Computed values

Formula	Space group	System	Functional	Remark	E_f [eV]
monoclinic GeSi₂N₄	Pm, no. 6	neutral germanium antisite on the silicon site (site 1 of 4), 28-atom supercell, referenced to the pure elements	PET-OMat-S (machine-learned potential)	-	2.33
rhombohedral Ti₅AlSiC₃	R3m, no. 160	neutral aluminum antisite on the silicon site, 40-atom supercell, referenced to the pure elements	LDA	doubtful: it includes the strain energy of another functional's geometry	0.41